Computed values

| compound | theory | remark | thermodynamic energy threshold E_thr at 0 K [eV] |
|---|---|---|---|
| gas-phase ion-pair formation e⁻ + BMe2(CH2Ph) → BMe(CH2Ph)⁺ (rearranged) + CH3⁻ + e⁻ | PBE0-D3(BJ)//ωB97X-D3(BJ) | not checked against measurements | 10.02 |
| gas-phase ion-pair formation e⁻ + SeH(NEt2) → Se(NEt2)⁺ + H⁻ + e⁻ | ωB97M-V//ωB97X-D3(BJ) | not checked against measurements | 9.45 |
| the gas-phase ion-pair formation e⁻ + Al(CH2SiMe3)Cl2 → AlCl2⁻ + CH2SiMe3⁺ (rearranged) + e⁻ | CCSD(T)//ωB97X-D3(BJ) | not checked against measurements | 7.84 |
| the gas-phase dissociative electron attachment e⁻ + V(SiMe3)Cl3 → V(SiMe3)Cl2⁻ + Cl | PBE0-D3(BJ)//ωB97X-D3(BJ) | not checked against measurements | 1.26 |